Computed values

| compound | symmetry | system | functional | density of states within about 0.4 eV of the Fermi level [states/eV per atom] |
|---|---|---|---|---|
| Sc<sub>8</sub>ZrP<sub>6</sub> | R-3, No. 148 | at a pressure of 1.5 GPa | DFT-LDA | 0.519 |